Calculated properties

compound & symmetry & case & theory & remark & result \\
\hline
Y$_{3}$CF$_{5}$ & #189 & 2 GPa & r2SCAN & doubtful & hole mass (harmonic mean over directions) 0.624 m_e \\
PbHfO3 & Pbam & -1% uniaxial strain along [010] & PBE & - & longest distance from Hf to its first shell of neighbours 2.165 Å; mean transverse strain 0.313 % \\
HfV2O6 & P-3m1 & - & PBE & - & density of states within about 0.2 eV of the Fermi level 0.571 states/eV per atom; spin polarisation near the Fermi level 100 %; largest spin moment on one atom 1.103 μB \\
ScMn$_{6}$Ge$_{6}$ & #191 & uniaxial strain ∥ [1$\bar{1}$00]: +3% & PBE & - & mean transverse strain -0.561 % \\